Computed values

DFT (PBEsol) run on Ag6Si2O7 (P2/c), -1.5% uniaxial strain along [010] finished: median optical transition energy = 4.452 eV, total energy per atom referenced to zero strain = 0.689 meV per atom, uniaxial stress σ (positive in tension) = -0.949 GPa
PET-OMAD-S+D3(BJ) (machine-learned potential) run on AgCuMgSiS4 (I-4) finished: volume = 19.0 Å^3/atom
hybrid DFT (HSE06) run on FeLuSr2O6 (#225), under biaxial strain of +1% in the (001) plane (remark: not the ground state) finished: highest spin magnetic moment among all atomic sites = 2.859 μ_B
DFT (PBEsol) run on MnPb4Se2Te3 (#107), under biaxial strain of +2.4% in the (001) plane (remark: not the ground state) finished: magnetic moment = 0.50 μB per atom
PBEsol+SOC run on Pd4MnSc5 (#123), ferromagnetic (remark: doubtful) finished: highest spin magnetic moment among all atomic sites = 1.373 μ_B
optB86b-vdW run on MnFe2 (#71) (remark: not the ground state; doubtful) finished: calculated band-gap energy = 0.00 eV
DFT (r2SCAN) run on Be2KBO3Br2 (#155) finished: electron effective mass m* = 0.43 mₑ
EAM (force field) run on ZrPd2Cu (I4/mmm) (remark: doubtful: it relaxed to a cell whose proportions differ from the given one's by over 8%) finished: volume = 16.1 Å^3/atom
Stillinger-Weber (force field) run on Hg2Cd5STe6 (#8), under biaxial strain of -1.2% in the (001) plane finished: total energy per atom referenced to zero strain = 2.104 meV per atom, mean in-plane stress σ_∥ (positive = tensile) = -0.872 GPa
DFT (PBEsol) run on Pt2Ag3Ti3 (#166) finished: near-Fermi-level density of states (DOS, window half-width ≈ 0.2 eV) = 1.092 states/eV per atom
DFT (r2SCAN) run on LiLaSrSTe2 (#63) finished: volume = 29.6 Å^3/atom
AM05 run on Au4Ti (#87) finished: calculated band-gap energy = 0.00 eV
r²SCAN+rVV10+SOC run on CCl3F3Ge (C2/m) (remark: doubtful) finished: electron effective mass m* = 2.20 mₑ
mBEEF run on SnLa2Br2 (#166), under biaxial strain of -1% in the (0001) plane finished: calculated band-gap energy = 0.37 eV
DFT-LDA run on Ni3W (#194) finished: calculated band-gap energy = 0.00 eV
PBEsol+SOC run on NiCo3 (#187) finished: near-Fermi-level density of states (DOS, window half-width ≈ 0.2 eV) = 0.980 states/eV per atom, highest spin magnetic moment among all atomic sites = 1.632 μ_B, maximum absolute site-resolved orbital moment m_orb = 0.070 μ_B